Q: What does r²SCAN+rVV10 give for the reaction O-AlMeCl* + H2O → O-AlCl(OH)* + CH4 (co-reactant's ligand exchange; following O-H* + AlMe2Cl → O-AlMeCl* + CH4; the grafted Al is bonded to one O and one OH of the surface) on monoclinic HfO2(-111) ALD starting surface with 2.3 terminal hydroxyls and 2.3 bridging hydroxyls (OH) per nm² (lateral cell area of 1.31 nm²)?
A: The Bader charge of reacting Al (TS) is 2.55 e, the Bader charge of reacting C (TS) is -0.67 e, the Bader charge of reacting O (TS) is -1.31 e and the Bader charge of reacting H (TS) is 0.47 e.

Task: estimate the r²SCAN+rVV10 result for the ligand transfer F* + HI → I* + HF, which hands I to a top Al atom (originally bonded to 5 F) on α-AlF3(11-20) slab (A = 1.39 nm² per surface cell).
Answer: q_Bader(Al, reacting atom) at the TS 2.62 e, q_Bader(F, reacting atom) at the TS -0.78 e, q_Bader(H, reacting atom) at the TS 0.45 e and q_Bader(I, reacting atom) at the TS -0.44 e

Task: estimate the r²SCAN+rVV10 result for the etch step Cl2(g) → Cl (on 1 Al) + Cl (on 1 O) (Cl2 breaking its Cl-Cl bond) on bare α-Al2O3(1-102) (1.22 nm² cell) (remark: charges from the smooth valence density).
Answer: QTAIM charge of the reacting Al atom in the transition state 2.50 e and QTAIM charge of the reacting O atom in the transition state -1.32 e

Task: estimate the r²SCAN+rVV10 result for the reaction Si2H6(g) → SiH3* + SiH3* (dissociative adsorption; SiH3 goes to the N atom and SiH3 to the Al atom) at two bonded surface atoms (bare Al and bare N) on bare AlN (10-10) surface (lateral cell size 1.23 nm²) (remark: other bonds change too; charges from the smooth valence density).
Answer: Bader partial charge q of the Al reaction center in the transition state 2.37 e and Bader partial charge q of the N reaction center in the transition state -2.41 e

Task: estimate the r²SCAN+rVV10 result for the reaction O-Al(iBu)2* → O-AlH(iBu)* + Me2C=CH2 (β-hydride elimination; following O-H* + Al(iBu)3 → O-Al(iBu)2* + isobutane; the grafted Al is bonded to one O and one OH of the surface) on low-cristobalite SiO2(101) carrying 4.9 single (Q³) SiOH groups per 100 Å² (lateral cell size 1.63 nm²) (remark: charges from the smooth valence density).
Answer: Bader partial charge q of the Al reaction center in the transition state 2.32 e and Bader partial charge q of the H reaction center in the transition state -0.53 e